crystal & method & bulk-to-shear modulus ratio & longitudinal wave velocity [km s⁻¹] & shear wave velocity [km s⁻¹] & average sound speed v$_{avg}$ [km s⁻¹] & Debye temperature θ$_D$ [K] & theoretical minimum κ$_L$ [W/m·K] \\
\hline
CrVO4-type titanium(III) orthophosphate & r2SCAN+U & 1.60 & 7.45 & 4.35 & 4.83 & 641 & 1.8 \\